| compound | space group | theory | volume per atom [Å³ per atom] |
|---|---|---|---|
| orthorhombic CaB2C6 | No. 63 | r²SCAN | 11 |
| ScTeSe2 | Cmcm | r2SCAN+D4 | 23 |
| tetragonal TlHoTe4 | No. 125 | r2SCAN+rVV10 | 33 |
| NiPdSi2 | Pmc21 | r²SCAN | 13 |
| tetragonal BaSrRuO4 | No. 107 | r²SCAN | 15 |
| monoclinic Zn4Fe4Rh3VO16 | No. 12 | HSE | 11 |
| AgAlSiSe4 | I-4 | r²SCAN | 26 |
| tetragonal PdCd8Zn7Si16P32 | No. 82 | r²SCAN | 20 |
| monoclinic Ni7MnTa16O48 | No. 12 | r2SCAN+U | 11 |
| tetragonal Ta63MoN64 | No. 139 | r²SCAN | 11 |
| tetragonal In4GeBi2Te | No. 121 | r2SCAN+rVV10 | 35 |
| orthorhombic Ba2AgO3 | No. 63 | r²SCAN | 18 |